Calculated properties

Formula & System & Method & Remark & Result \\
\hline
β-Si3N4(10-10) with 4.5 NH2 and 4.5 NH per nm² & band of the antisymmetric N-H stretch of hydrogen-bonded NH2 bonded to Si (6 modes per cell), 1.3 nm² cell & r2SCAN+rVV10 & - & average interatomic distance in the bonds that stretch 1.015 Å; Cartesian spring constant between the bonded atoms along the internuclear axis 40.4 eV/Å² \\
AlN(10-10) with all Al on-top sites singly occupied by NH2 and all N on-top sites by H & band of the antisymmetric N-H stretch of hydrogen-bonded NH2 bonded to Al (one mode per cell) at the reacting site after the step N-H* + Hf(NMe2)4 → N-Hf(NMe2)3* + HNMe2, 0.9 nm² surface cell & DFT-PBEsol & the product may have lower forms & average interatomic distance in the bonds that stretch 1.027 Å \\
otherwise hydrogen-terminated Ge(110) surface & band of the Si-H stretch of SiH3 bonded to Si (2 modes per cell) at the reacting site after the step Si2H6(g) → Si2H5* + H* (at two bonded surface atoms (bare Ge and bare Ge)), 1.4 nm² surface cell & r2SCAN+rVV10 & the product may have lower forms & average interatomic distance in the bonds that stretch 1.485 Å; Cartesian spring constant between the bonded atoms along the internuclear axis 16.6 eV/Å² \\
α-cristobalite SiO2(101) with 4.9 NH2 per nm² & band of the symmetric N-H stretch of weakly hydrogen-bonded NH2 bonded to Si (the higher in wavenumber of 2 such; 3 modes per cell) at the reacting site before the step N-H* + HfCl4 → N-HfCl3* + HCl, 1.6 nm² cell & rev-vdW-DF2 & one of several forms of this termination & average interatomic distance in the bonds that stretch 1.026 Å \\
bare (-111) surface of monoclinic HfO2 & band of the symmetric N-C stretch of CH3 bonded to N (mixed with the rock of CH3 bonded to N; one mode per cell) at the reacting site after the step SiMe3(NMe2) → SiMe3* + NMe2*, 1.3 nm² surface cell & r2SCAN+rVV10 & the product may have lower forms & average interatomic distance in the bonds that stretch 1.477 Å; Cartesian spring constant between the bonded atoms along the internuclear axis 16.5 eV/Å²; relative contribution of the named vibration to the band 57 % \\
Si(100)-(2×1):Cl with one Cl bonded to each Si of every dimer & band of the Si-Cl stretch of Cl bonded to Si (mixed with the motion of the slab's own bonds; the lower in wavenumber of 2 such; 7 modes per cell), 1.2 nm² surface cell & r2SCAN+rVV10 & - & average interatomic distance in the bonds that stretch 2.057 Å; Cartesian spring constant between the bonded atoms along the internuclear axis 14.9 eV/Å² \\
hydroxylated α-Al2O3(0001) surface with 15.3 bridging OH groups per nm² & band of the symmetric C-H stretch of CH3 bonded to C (2 modes per cell) at the reacting site after the step O-H* + Hf(MeCp)2Me(OMe) → O-Hf(MeCp)2(OMe)* + CH4, 1.4 nm² surface cell & DFT-PBEsol & the product may have lower forms & average interatomic distance in the bonds that stretch 1.105 Å \\
clean Ru(0001) surface & band of the symmetric B-Cl stretch of Cl bonded to B and Ru (mixed with the motion of the slab's own bonds; skeletal bend at Ru bonded to B, Cl and 9 Ru; one mode per cell) at the reacting site after the step BCl3 → BCl2* + Cl*, 1.0 nm² surface cell & r2SCAN+rVV10 & the product may have lower forms & average interatomic distance in the bonds that stretch 1.884 Å; Cartesian spring constant between the bonded atoms along the internuclear axis 6.2 eV/Å²; relative contribution of the named vibration to the band 22 % \\